Computed values

We ran r2SCAN on Mn on the Co site (Mn_Co) in CoNi₂Pd in P4/mmm, No. 123 (site fraction 1/8) and found that its lattice constant a is 2.591 Å, its lattice constant c is 7.071 Å, its mean distance from the doped site to its 12 nearest neighbours is 2.527 Å and its change in volume per atom is 0.890 %.

When TaMo2 in I4/mmm is calculated with r2SCAN, the lattice constant a is 3.189 Å and the lattice constant c is 9.626 Å.

We ran r2SCAN+D3(BJ) on S on the Te site (S_Te) in SiTe in Cmc2₁, No. 36 (S doping level: 4.17%) and found that its lattice constant a is 3.816 Å, its lattice constant b is 14.70 Å, its lattice constant c is 4.055 Å, its mean distance from the doped site to its 2 nearest neighbours is 2.187 Å and its change in volume per atom is -0.757 %.

We ran PBEsol on Mg4AuCu2Ga in C2/m and found that its lattice constant a is 7.845 Å, its lattice constant b is 4.522 Å, its lattice constant c is 7.834 Å, its density is 6.226 g/cm³, its mean distance to the nearest neighbour is 2.748 Å and its mean distance from Ga to its 8 nearest neighbours is 2.790 Å.

We ran r2SCAN on GeIrLaN in P4/nmm, No. 129 and found that its lattice constant a is 4.064 Å, its lattice constant c is 8.467 Å, its density is 9.923 g/cm³, its mean distance to the nearest neighbour is 2.137 Å and its shortest distance between two atoms is 1.885 Å.

We ran r2SCAN on Sn on the Ga site (Sn_Ga) in BaGa₄O₈Sr in Imm2, No. 44 (site fraction 1/8) and found that its lattice constant a is 8.392 Å, its lattice constant b is 9.400 Å, its lattice constant c is 5.338 Å, its mean distance from the doped site to its 4 nearest neighbours is 2.053 Å and its change in volume per atom is 2.530 %.

We ran r2SCAN on Ag on the Pd site (Ag_Pd) (site 2 of 3) in Mg₂Pd₃Sn₂ in R3m, No. 160 (site fraction 1/12) and found that its lattice constant a is 4.535 Å, its lattice constant c is 21.94 Å, its mean distance from the doped site to its 11 nearest neighbours is 2.925 Å and its change in volume per atom is 1.154 %.

We ran r2SCAN on V6PtAl in Pm-3 and found that its lattice constant a is 4.777 Å.